First-principles data

compound & symmetry & case & method & remark & formation energy [eV/atom] & lab value \\
\hline
Li6Se2ClI & P4/mmm & - & PBE & - & -1.24 & - \\
TeMoO6 & P4mm & - & PBE & - & -1.32 & - \\
Au2Cd2O5 & P-3m1 & - & PBE+D3(BJ) & - & -0.19 & - \\
Ti2B & Fd-3m & - & LAK & doubtful: it includes the strain energy of another functional's geometry & -0.24 & - \\
PbB2GeO6 & R-3 & - & PBE & - & -1.89 & - \\
CsTe2O6 & R-3m & - & r2SCAN+D4 & - & -1.33 & - \\
Hf2Si3N5 & I4/mmm & - & PET-OMat-S (machine-learned potential) & - & -0.60 & - \\
CsTaTe3 & P63/mmc & - & r2SCAN & - & -0.75 & - \\
Pd3NiSi8 & Cmmm & - & SevenNet-l3i5 (machine-learned potential) & - & -0.27 & - \\
Pd2Si & Fm-3m & - & r2SCAN & - & -0.62 & Pd2Si (P-62m): formation enthalpy = -240 kJ/mol, or -0.828 eV/atom (298 K) \\
Ti2CGe MAX phase & P63/mmc & - & PBE & - & -0.85 & - \\
In2GeSiO7 & C2/m & C2/m order with 100% unlike pairs & PBEsol & doubtful: it includes the strain energy of another functional's geometry & -1.99 & - \\
ordered Ta0.5Nb0.5N & P3m1 & - & r2SCAN & - & -0.90 & - \\
ordered Ga0.5Al0.5Sb & Cm & - & PBE & - & -0.17 & - \\
ZrNiLi2S4 & P2/m & - & PET-OMat-S (machine-learned potential) & - & -1.13 & - \\
NiCoTe2 & P-3m1 & - & PBEsol & - & -0.19 & - \\